Crystal & Case & Method & Remark & Δ‡G at 25 °C (greatest increase from the reactants or any preceding local minimum) [kJ/mol] \\
\hline
reaction of F⁻ with SiF$_2$-NH in ring SiF$_2$NH(SiH$_2$NH)$_3$ in water, cleaving the Si-N bond (cluster model of silicon nitride) & 3 additional explicit waters, etchant concentration 1 mol/L, associative mechanism, alternative to the lowest-energy path located & PBE0-D3(BJ)/SMD//B3LYP-D4 & this method missed its lab check; ωB97M-V's Si-N barriers are far below those from measured etch rates & 68.8 \\